An In atom (neighbours O at 2.03, 2.08, 2.09, 2.17 and 2.36 Å; nearest metal Zn at 3.03 Å; 2.63 Å from the defect) at interstitial H (charge +1; as a hydroxyl; nearest metals Ga at 2.3 Å, Zn at 2.5 Å, In at 2.6 Å, Ga at 2.8 Å and Zn at 3.4 Å) in InGaZnO4 (amorphous, low density, 5.24 g/cm³) was studied in LAK ΔSCF on r²SCAN geometries (remark: not checked against measurements; a learned potential made the glass; includes a lasting rearrangement of the glass; without the cell's charged background, about 0.2 eV higher per unit of positive charge), where its core-level In 3d binding-energy shift (relative to its element's mean in the defect-free film) equals 0.05 eV.